Simulation summary

Task: estimate the r2SCAN result for Na₂PaS₄Sc [#10].
Answer: density of states at the Fermi level with spin-orbit coupling 0.43 per eV per atom